Computed values

[PBEsol] Na2LaTlI6 (R3, #146), neutral missing I atom (VI) (site 2 of 2), 30-atom cell, from the pure elements: defect formation energy = 3.25 eV
[MACE-MPA-0 (machine-learned potential)] Fe5Pt6Ni (Cmmm, #65), neutral missing Fe atom (VFe) (site 2 of 3), 36-atom cell, from the pure elements: defect formation energy = 1.36 eV
[MACE-MPA-0 (machine-learned potential)] Ti3GeO8 (P-4m2, #115), neutral missing O atom (VO) (site 2 of 4), 48-atom cell, from the pure elements: defect formation energy = 4.44 eV
[HSE06] CaLaGaSi (Amm2, #38), neutral Si interstitial (Si_{i}), 28-atom cell, from the pure elements (remark: doubtful: it includes the strain energy of another functional's geometry): defect formation energy = 1.29 eV
[PBEsol] ScTi2Pt9 (P4/mmm, #123), neutral B at an interstitial site (B_{i}), 24-atom cell, from the pure elements: defect formation energy = 1.06 eV
[PET-MAD-S 1.6 (machine-learned potential)] Zr2AuAg (P4mm, #99), neutral Zr-on-Au antisite (ZrAu), 32-atom cell, from the pure elements: defect formation energy = 2.02 eV
[PET-OMAD-S (machine-learned potential)] PtNiCuAl (Pmmm, #47), neutral H at an interstitial site (H_{i}), 32-atom cell, from the pure elements: defect formation energy = 0.00 eV
[r2SCAN] CaAlAsO (P63mc, #186), neutral missing O atom (VO), 32-atom cell, from the pure elements: defect formation energy = 6.01 eV
[PET-OMat-S (machine-learned potential)] Ni6ZnGa8 (R-3, #148), neutral Ga interstitial (Ga_{i}), 30-atom cell, from the pure elements: defect formation energy = 0.67 eV
[PET-OMat-S (machine-learned potential)] Nb2WMoSe8 (P3m1, #156), neutral missing Nb atom (VNb) (site 2 of 2), 36-atom cell, from the pure elements (remark: doubtful: it includes the strain energy of another functional's geometry): defect formation energy = 4.20 eV
[r2SCAN] bismuth triselenide (R-3c, #167), neutral O at an interstitial site (O_{i}), 30-atom cell, Se-rich (remark: doubtful: it includes the strain energy of another functional's geometry): defect formation energy = -0.39 eV
[r2SCAN] mercury(II) iodide, neutral missing I atom (VI) (site 1 of 3) in a sheet, 24-atom cell, Hg-rich: defect formation energy = 1.44 eV
[HSE06] NiCuAl3 (P3m1), neutral Cu-on-Ni antisite, 30-atom cell, from the pure elements (remark: doubtful: it includes the strain energy of another functional's geometry): defect formation energy = 1.47 eV
[r2SCAN+rVV10] In2GaAlAs4 (P-4m2, #115), neutral missing Ga atom (VGa), 32-atom cell, from the pure elements: defect formation energy = 3.64 eV
[r2SCAN+rVV10] Cs3MnH5 (I4/mcm, #140), neutral missing Mn atom (VMn), 36-atom cell, from the pure elements: defect formation energy = 5.09 eV
[HSE06] Mo2ZnO4 (P-1), neutral Zn vacancy, 42-atom cell, from the pure elements (remark: doubtful: it includes the strain energy of another functional's geometry): defect formation energy = 0.10 eV
[OFR2] VNi2Si3 (R3m, #160), neutral Si-on-Ni antisite (Si_{Ni}) (next to 5 Si and 3 V), 24-atom cell, from the pure elements (remark: doubtful: it includes the strain energy of another functional's geometry): defect formation energy = 2.03 eV
[SevenNet-l3i5 (machine-learned potential)] MgPd6Zn5 (Cmmm), neutral Zn vacancy (site 3 of 3), 36-atom cell, from the pure elements: defect formation energy = 1.43 eV
[r2SCAN] Ti8Sn (I4/mmm, #139), neutral Sn-on-Ti antisite (SnTi) (next to 2 Sn and 10 Ti), 27-atom cell, Sn-rich: defect formation energy = -0.60 eV
[r2SCAN] Mg2TiGa (P4/mmm, #123), neutral Ga-on-Mg antisite (GaMg), 32-atom cell, from the pure elements: defect formation energy = -0.79 eV
[N12] Sn3Ge8Si (Pmm2, #25), neutral missing Sn atom (VSn) (next to 4 Ge), 24-atom cell, from the pure elements (remark: doubtful: it includes the strain energy of another functional's geometry): defect formation energy = 2.41 eV
[PBEsol] TiPdCuIn (F-43m), neutral Ti-on-Pd antisite, 32-atom cell, from the pure elements: defect formation energy = 1.93 eV
[PBEsol] SiGe3N4O2 (P1), neutral N vacancy (site 4 of 4), 30-atom cell, from the pure elements (remark: doubtful: the cell isn't fully relaxed): defect formation energy = 3.57 eV
[r2SCAN] LaF2I (R-3m, #166), neutral missing La atom (VLa), 32-atom cell, from the pure elements (remark: doubtful: it includes the strain energy of another functional's geometry): defect formation energy = 10.96 eV